Simulation summary

compound	space group	case	theory	remark	result
gaseous TeEtF	-	name: ethylfluorotellurium	binary-encounter-Bethe (BEB) theory on G0W0 levels//ωB97X-D3(BJ)	not checked against measurements	electron-impact total ionization cross section (TICS) at 10 eV 0.483 Å²; electron-impact total ionization cross section (TICS) at 12 eV 1.14 Å²; electron-impact total ionization cross section (TICS) at 15 eV 2.34 Å²; electron-impact total ionization cross section (TICS) at 20 eV 4.95 Å²; electron-impact total ionization cross section (TICS) at 30 eV 8.67 Å²; electron-impact total ionization cross section (TICS) at 50 eV 11.5 Å²
H adatom on Nb(110)	-	-	RPBE	not checked against measurements	adatom adsorption energy E_ads (gas-phase atom as zero, negative if bound) -3.086 eV
T-phase (P42/nmc) Hf0.5Zr0.5O2 (001) film with 6 layers of metal ions and vacuum on both sides	-	2 H2O adsorbed on each side of the slab per 26 Å² cell, Hf and Zr on alternating planes, indexed to a 3.6 × 3.6 × 5.2 Å bulk cell	one-shot HSE06 on r2SCAN+rVV10 orbitals and geometries	the same calculation in r2SCAN+rVV10 missed its lab check; the bare film is only metastable; it may have no barrier to the lower form; only metastable	total-energy change on adsorption per H2O added to the pristine slab (negative if stabilizing) -1.088 eV
IrO2	P4_2/mnm	N interstitial defect (N_i), most stable site: N substituting for O with the O atom pushed out, N with 1 O neighbours, O atoms relaxed off their lattice sites	r²SCAN	rough, from a coarse k-mesh	trace of the relaxation volume tensor 5.7 Å^3
a-InZnO (In:Zn = 2:1)	-	Zn atom (bonded to 5 O; 3.10 Å from the defect) at an O vacancy with one H 2.7 Å away (charge -1; as H on metal; the missing O was bonded to 3 In and 1 Zn; the metals nearest to the vacant site are In at 1.5 Å, In at 2.1 Å, Zn at 2.2 Å, In at 2.4 Å and In at 3.7 Å)	HSE06 on r2SCAN geometries	such values missed their lab check; a learned potential made the glass; it may ionize in a larger cell; metals trap two of the electrons, and in HSE06 such forms are almost never as stable as charge +1	⁶⁷Zn C_Q -24.0 MHz
(0001) face of AlN with three quarters of its outermost aluminum atoms bound to OH and the remainder to H2O	-	N atom (bonded to 2 C and Hf; accepting an H bond from O; one of 3 alike) of intact adsorbed Hf(NMe2)4, coverage = 1.00/nm2	r2SCAN ΔSCF on r2SCAN+rVV10 geometries	its lab check passed, but had no case like this; the slab has an unscreened polarization field; the surface is metastable, as it has a lower form; the slab's own field lowers the top's lines by roughly 0.55 eV against the substrate's; at best metastable, as a reacted form is lower	N 1s binding energy (referenced to the vacuum level of the adsorbate-free surface, calibrated to one measured line) 402.58 eV; XPS chemical shift of N 1s from the substrate component 0.79 eV; initial-state component of the N 1s binding energy shift with respect to the substrate line 0.26 eV
aqueous-phase scission of the indium–arsenic bond in InCl2(H2O)-AsH2 (a molecular model for InAs) by HCl	-	3 additional explicit water molecules, 1 M preassociated etchant, incoming ligand binds to the metal first	ωB97M-V/SMD//B3LYP-D4	this method missed its lab check; includes the metal's uptake of water; the metal may hold too few waters	G_rel of the product complex (25 °C, reference: infinitely separated reactants) -19.5 kJ/mol
Ir_Ta defect 1.2 Å beneath the Si-terminated (10-12) surface of TaSi2	-	-	rev-vdW-DF2	this method missed its lab check on pure metals	E_f(Ir_Ta) with respect to solid Ir and Ta 0.06 eV; energy change on moving the impurity to this site from an equivalent site 4.2 Å below the surface -1.04 eV